Simulation summary

[r²SCAN+D3(BJ)] (10-10)-oriented In5GaN6 surface (P31m), 15.6 Å film (remark: doubtful: it includes the strain energy of another functional's geometry): specific surface energy = 1.75 J m-2
[DFT-PBEsol] tetragonal HfO2: computed bandgap energy = 4.64 eV; vs experiment: HfO2 (phase not stated): band gap = 5.8 eV (approximate value)
[DFT-PBEsol] (001)-oriented Mg2AgSn2 surface (I41/amd), 10.5 Å film: WF = 4.04 eV
[DFT-PBEsol] ordered Ga0.5Al0.5As0.25Sb0.75 (R3m), Si substituting for Al (site 1 of 2), 1 in 8: substitution energy = 1.14 eV
[DFT-PBE] (010)-oriented CaMgC4 surface (Cm), 3.7 Å film: computed bandgap energy = 3.22 eV
[PBE+D3(BJ)] alpha-LiGaO2 (R-3m), neutral H interstitial defect, 28-atom cell, from the pure elements (remark: doubtful: it includes the strain energy of another functional's geometry): E_form = 3.30 eV
[rev-vdW-DF2] ordered W0.5Mo0.5Se0.5Te1.5 (P3m1), neutral Te-site vacancy (site 3 of 3), 24-atom cell, from the pure elements: E_form = 2.49 eV
[HSE06+D3(BJ)] ordered Ga0.2Al0.8Sb (Imm2): computed bandgap energy = 1.64 eV; vs experiment: Ga0.2Al0.8Sb (alloy, F-43m): band gap = 1.49 eV (300 K, cast ingot, p-type 8.6e17 to 2.8e18 cm-3, optical)